amorphous HfSiO4, Zr on Si's site, mean over sites | DFT-HSE06 (remark: this method missed its lab check; a learned potential made the glass; only 2 of 6 sites gave a value) | -1 → 0 charge transition level above the valence band top, atoms fixed in the relaxed structure of charge state -1: 3.92 eV | E_CBM − ε_vert(-1→0): 2.01 eV
O-Zr glass (33.3 at.% Zr, balance O), Ge_Zr defect, site-averaged | DFT-HSE06 (remark: this method missed its lab check; a learned potential made the glass) | -1 → 0 charge transition level above the valence band top, atoms fixed in the relaxed structure of charge state -1: 1.71 eV | E_CBM − ε_vert(-1→0): 3.49 eV | -1 → -2 charge transition level above the valence band top, atoms fixed in the relaxed structure of charge state -1: 4.35 eV | E_CBM − ε_vert(-1→-2): 0.86 eV | -2 → -1 charge transition level above the valence band top, atoms fixed in the relaxed structure of charge state -2: 1.37 eV | E_CBM − ε_vert(-2→-1): 3.83 eV